First-principles data

[DD-PBE0 on HSE06 geometries] wurtzite AlN, Li_Al–O_N, charge 0, spin 1/2, about Cs symmetry, nucleus: O with 3 Al at 1.86 to 1.88 Å and 1 Li at 2.03 Å, part of the defect, 3.42 Å from the atom with the most spin: Fermi contact hyperfine coupling a_iso of ¹⁷O = -0.09 MHz, electron–nuclear dipolar coupling constant T for ¹⁷O (A∥ = A_iso + 2T) = -0.64 MHz, quadrupolar coupling constant χ of oxygen-17 = 2.50 MHz, Voronoi spin population of the atom = 0.002 electrons
[r²SCAN+rVV10] Al(111) clean surface, reaction C5H5* → C5H4* + H* (ligand's decomposition on a metal; following CpH → C5H5* + H), 1.10 nm² supercell (remark: a lower path may exist): barrier height = 2.07 eV, reverse activation barrier E_a(rev) = 1.24 eV
[binary-encounter-Bethe (BEB) theory on G0W0 levels//ωB97X-D3(BJ)] gaseous EtNH2, name: ethylamine (remark: not checked against measurements): k_iz (Maxwellian, T_e = 2 eV) = 1.7e-16 m³/s, k_iz (Maxwellian, T_e = 3 eV) = 1.5e-15 m³/s, k_iz (Maxwellian, T_e = 5 eV) = 1e-14 m³/s, k_iz (Maxwellian, T_e = 10 eV) = 5.7e-14 m³/s
[binary-encounter-Bethe (BEB) theory on Hartree-Fock orbitals with an ωB97M-V threshold] gaseous InMeF, name: fluoro(methyl)indium (remark: this method missed its lab check): maximum total electron ionization cross section σ_max = 7.78 Å²
[rev-vdW-DF2 with HSE06 band edges] ordered GeSe0.75S0.25 (P-1, triclinic), Zn_Ge, ordered alloy, site 2i, nearest neighbors S ×1 and Se ×2, mean distance 2.53 Å, μ set to pure-element values (remark: not checked against measurements): defect formation energy with E_F halfway between the VBM and CBM = -0.08 eV, thermodynamically stable charge state at E_F = E_VBM + E_g/2 = 0.00 e
[r²SCAN+rVV10] hydroxylated (-111)-oriented monoclinic HfO2 surface with 2.3 × 10¹⁴ terminal and 2.3 × 10¹⁴ bridging OH per cm², band of the O-H stretch of hydrogen-bonded OH bonded to two Hf (the lower in wavenumber of 2 such; one mode per cell) at the reacting site after the step O-H* + MoF6 → O-MoF5* + HF, 1.3 nm² surface cell (remark: such values missed their lab check in r2SCAN+rVV10; other bonds also changed, which the equation doesn't show; the product may have lower forms; rough for a hydrogen-bonded group): ν_anh (Morse estimate) = 2910 cm-1
[harmonic transition-state theory on rev-vdW-DF2] elementary step MoF6* + B* ⟶ MoF5* + BF* on B-precovered Mo(110) at 23.2 B per nm², supercell area of 1.12 nm² (remark: this method missed its lab check on clean surfaces' barriers; the path's real top is probably higher; only an estimate, as no saddle converged): base-10 logarithm of the per-site forward rate constant in s⁻¹ at 200 °C and unit coverages = 10.5, base-10 logarithm of the per-site forward rate constant in s⁻¹ at 300 °C and unit coverages = 11.1, base-10 logarithm of the per-site forward rate constant in s⁻¹ at 400 °C and unit coverages = 11.5
[transition-state theory on RPBE with r²SCAN+rVV10's prefactor] Mo/Cu(2 ML)/Ir(111) (single adatom, pseudomorphic film) (remark: not checked against measurements; the adatom is metastable, as it's lower once it enters or rearranges the surface; functionals disagree on its spin; the added element's arrangement is assumed; only a scale, as the barrier is under 3 kT): adatom hop rate per path along the easy diffusion direction at 25 °C = 3e+12 s⁻¹
[DD-PBE0 on HSE06 geometries] 4H-SiC (P63mc), Al on Si's site next to O on C's site, 4H polytype, charge 0, spin 1/2, on the hexagonal site of C and the quasi-cubic site of Si, about C1 symmetry: spin population summed over all Al atoms = 0.02 electrons, spin population summed over all C atoms = 0.20 electrons, spin population summed over all O atoms = 0.10 electrons, spin population summed over all Si atoms = 0.67 electrons
[DFT-HSE06] cubic Y2O3, Ca_Y–F_O, most stable configuration of each charge state (remark: the supercell may bias an open shell's anisotropy; not checked against measurements): (dE_f/dε_∥)_min over orientations, (001) biaxial strain, tension positive, q = -1, E_F = E_VBM = -58 meV/%, maximum dE_f/dε over defect orientations for biaxial tensile strain in the (001) plane, q = -1, E_F at the VBM = -43 meV/%, strain derivative of the defect formation energy for uniaxial stress along [110] (tensile strain positive), charge state -1, E_F at the VBM, minimum over defect orientations = -32 meV/%, strain coefficient of the formation energy (tension positive) for uniaxial loading along [110] with free lateral relaxation, most positive over orientations, charge -1, Fermi level at E_V = -9 meV/%
[DFT-HSE06] near-interface O vacancy with 2 La replacing 2 adjacent Hf, for monoclinic HfO2(001) on amorphous SiO2, 0.2 Å from interface 1 in m-HfO2 (remark: one site in one model; this method missed its lab check): Fermi contact coupling of 29Si at the atom carrying the most spin, charge state -1 = -604.7 MHz
[r²SCAN+rVV10] non-crystalline Zr2Al2O7, one H2 molecule, energetically preferred site in one glass model, centered 2.38 Å from the nearest atom of the unperturbed network, closest approach H–O at 2.11 Å, guest at rest (remark: a learned potential made the glass; for the intact gas, which may also react with the glass): harmonic vibrational frequency of the guest's highest mode with the glass atoms frozen = 4220 cm-1, 2nd highest harmonic frequency from the guest-only partial Hessian = 710 cm-1, guest harm. vib. freq. (3rd highest, glass fixed) = 600 cm-1, ω_harm of the guest (4th highest mode, fixed host) = 540 cm-1, ω_harm of the guest (5th highest mode, fixed host) = 400 cm-1, ω_harm of the guest (6th highest mode, fixed host) = 360 cm-1
[LAK on r²SCAN geometries] amorphous In-Ga-Zn oxide (In:Ga:Zn = 1:4:1), O atom (bonded to 2 Ga; to 3 Ga without the defect; 2.60 Å from the defect) at an O vacancy holding two H (charge 0; as two H on metals; the missing O was bonded to 2 Ga and 1 Zn; nearest metals Ga at 1.8 Å, Ga at 2.4 Å, Zn at 2.6 Å, Ga at 3.0 Å and Ga at 3.6 Å) (remark: such values missed their lab check; a learned potential made the glass; includes a lasting rearrangement of the glass): C_Q(¹⁷O) = -4.42 MHz
[HISS] oxygen vacancy near the a-La2O3/a-SiO2 interface, 0.3 angstroms inside the SiO2 (amorphous) from interface 1 (remark: one site in one model; a metastable level in HSE06; the same calculation in HSE06 missed its lab check): ε(+2/+1) − E_VBM, a-La2O3 = 3.18 eV, ε(+1/0) − E_VBM, a-La2O3 = 2.69 eV
[RPBE//rev-vdW-DF2] CoCp(CO)2 adsorbed on Si-terminated CoSi2(111) precovered with 8.1 Cl per nm², 1.49 nm² cell (remark: the same calculation in rev-vdW-DF2 missed its lab check on clean surfaces; the surface itself rearranges): ΔE_ads (negative for stable adsorption) = 0.11 eV
[LDA on rescaled PBEsol geometries] Rh (Fm-3m, cubic), cobalt as a solute on the (111) face, (332) vicinal, no reconstruction, step B (close-packed, triangular microfacet), 12.3 Å terraces, 1 Co/8.0 Å of step (remark: the same calculation in r2SCAN+rVV10 missed its lab check): step binding energy (most stable step site vs. most stable terrace site, positive if the step is favored) = 0.14 eV, step energy change Δβ per unit length (Co moved from terrace to step) = -17 meV/Å, dilute-limit Boltzmann estimate of log10(best step site occupancy/best terrace site occupancy) at 25 °C = 2.3, dilute-limit Boltzmann estimate of log10(best step site occupancy/best terrace site occupancy) at 200 °C = 1.5, dilute-limit Boltzmann estimate of log10(best step site occupancy/best terrace site occupancy) at 400 °C = 1.0
[r²SCAN-D4//ωB97X-D3(BJ)] the gas-phase dissociative ionization e⁻ + SiF3(hmds) → SiF3⁺ + hmds + 2 e⁻, hmds: bis(trimethylsilyl)amido (remark: not checked against measurements): 0 K thermochemical limit for the reaction = 14.27 eV
[rev-vdW-DF2] reaction Ru(C6H6)(tmm)* → Ru(tmm)* + C6H6* on Ru(0001) precovered with 7.5 NH per nm², 1.59 nm² cell, tmm: trimethylenemethane (remark: this method missed its lab check on clean surfaces' barriers; the layer has a lower arrangement that the search missed; the path may rise further; any barrier to entering the layer is left out; only an estimate, as no saddle converged): apparent activation barrier, referenced to the gas-phase reactant = 0.16 eV
[G0W0@ωB97X-D3(BJ)//ωB97X-D3(BJ)] gaseous InMe2(dmp), name: (3-dimethylaminopropyl)dimethylindium (DADI): electron binding energy of occupied level 1, numbered downward from the highest with degenerate levels taken together = 8.2 eV
[DFT-r2SCAN] threefold-coordinated C atom (Si_3≡C•) near the interface of SiO2 on polar 4H-SiC faces, 0.8 Å into the 4H-SiC from interface 2, the C face, (000-1), of 4H-SiC against SiO2, total charge 0, reaction: C• + H2S → C-SH + H (remark: one path at one site in one model; the bonds that change differ from those named; the end is hardly a minimum; only H's modes are counted; not checked against measurements): ΔE_ZPE‡ (forward, H) = -0.214 eV, ZPE(TS) − ZPE(initial state), D isotope = -0.151 eV, ΔZPE‡_rev (H) = -0.008 eV, change in reverse barrier height due to zero-point energy, D case = -0.005 eV, zero-point energy contribution to ΔE of reaction, with hydrogen = -0.206 eV, ZPE correction to ΔE_rxn with D in place of H = -0.146 eV
[LAK on r²SCAN geometries] amorphous In-Ga-Zn oxide (In:Ga:Zn = 1:1:2), O atom (bonded to 3 In and 1 Zn; 3.76 Å from the defect) at an O vacancy (charge +2; the missing O was bonded to 1 In, 1 Ga and 1 Zn; nearest metals In at 2.2 Å, Ga at 2.3 Å, Zn at 2.4 Å, Zn at 3.2 Å and Zn at 3.3 Å) (remark: such values missed their lab check; a learned potential made the glass): C_Q(¹⁷O) = 3.24 MHz
[rev-vdW-DF2] solid Ni3(hfac)6, molecular crystal, space group P21/c, 4 formula units per primitive cell, an ordered model of a disordered crystal: Ni-O bond length (avg.) = 2.039 Å, shortest non-bonded F...H distance between molecules = 2.41 Å, shortest non-bonded F...C distance between molecules = 3.02 Å, shortest intermolecular d(F···F) = 2.75 Å, shortest non-bonded Ni...F distance between molecules = 3.72 Å
[DFT-HSE06] hexagonal La2O3 (P-3m1), Cr on La's site, net spin 2 μB at charge +1 and 3 μB at charge 0 (remark: such energies were too low in their lab check): photon energy of vertical emission on electron capture at charge +1, if radiative = 0.72 eV, vertical optical ionization energy, electron to the conduction band, initial charge state 0 = 4.01 eV
[r²SCAN+rVV10] amorphous SiO2 surface with OH at an areal density of 4.1 nm⁻², C atom (in a molecule with no bond to the surface; bonded to O and 3 C) of intact adsorbed tBuOH, adsorption density 0.69 nm⁻² (remark: one small patch, and a learned potential made the glass; the surface is metastable, as it has a lower form): d(C–O) = 1.48 Å, C-C bond distance = 1.52 Å, height above the topmost non-hydrogen atom of the adsorbate-free surface = 0.1 Å
[DFT-PBEsol] hydroxylated wz-ZnO(0001) with 5.6 OH per nm² in bridging positions, band of the symmetric Mo-O stretch of O bonded to Mo and Zn (one mode per cell) at the reacting site after the step O-H* + MoO2Cl2 → O-MoO2Cl* + HCl, 1.1 nm² surface cell (remark: the slab has an unscreened polarization field; the product may have lower forms): avg. bond length (stretching bonds) = 1.787 Å
[DFT-HSE06] N_2O≡Si• dangling bond with added Cl, near the Si2N2O/Si(001) interface, 3.5 angstroms inside the Si2N2O (amorphous) from interface 1 (remark: one site in one model): net spin moment of the cell at charge 0 = 0.00 Bohr magnetons, shortest bond length of the Cl atom, to Si, charge state 0 = 1.964 Å, net atomic charge on the Cl atom from IAO population analysis, charge state 0 = -0.23 e
[r²SCAN+rVV10 with HSE06 band edges] zinc-blende GaSb (F-43m), interstitial Li, in the growth that favours it most, with chemical potentials relative to the elements of -0.85 eV for Li (remark: an unsure finite-size correction; a lower state may be missing; not checked against measurements): formation energy (charge +1, Fermi level at VBM) = 0.00 eV, defect formation energy with E_F halfway between the VBM and CBM = 0.44 eV
[rev-vdW-DF2] solid BiNi(thd)2(hfac)3, molecular solid, space group P21/c, 4 f.u. per primitive cell, ordered approximation to the disordered crystal (remark: this method missed its lab check on differences between like compounds; this functional's sublimation energies depend on the pseudopotentials): electronic energy change on sublimation (no vibrational terms) = 189.6 kJ/mol, Δ_subH at 298 K (approximated by static Δ_subE − 2RT) = 184.6 kJ/mol, static sublimation energy without molecular relaxation = 205.7 kJ/mol, monomer relaxation energy E(optimized) − E(crystal geometry) = -16.1 kJ/mol
[TASK] N on O's site near the interface of SiO2 on Si(001), 0.3 Å deep on the Si side of interface 2, 2 Si bonds at the site (remark: one site in one model; includes a wider rearrangement of the stack; its depth differs with its charge; the same calculation in HSE06 missed its lab check): Hubbard U of the defect level, U_eff, with q = 0 as the middle charge state = 0.80 eV
[harmonic transition-state theory on rev-vdW-DF2] Zn(C2H5)(acac)(a) → Zn(C2H5)(a) + acac(a) on platinum(111), acac: acetylacetonate (remark: this method missed its lab check on barriers): log10 of the reverse rate constant in s⁻¹ at 300 °C, per site at unit coverages = 12.2, base-10 logarithm of the reactive sticking coefficient at 300 °C = 0.0
[ωB97X-D3(BJ)] proton-transfer transition state of the gas-phase ligand exchange TaBr5 + HN(CH3)2 → Ta(N(CH3)2)Br4 + HBr, along the singlet reaction coordinate: length of the forming H–Br bond = 1.93 Å, Mayer bond order of the incipient H···Br bond = 0.49
[rev-vdW-DF2] reaction SiHC(CH3)(NCH3)2* → Me-amd* + SiH* on Ni(111), Me-amd: N,N'-dimethylacetamidinate (remark: not checked against measurements): reaction energy for separately adsorbed reactants and products = -1.52 eV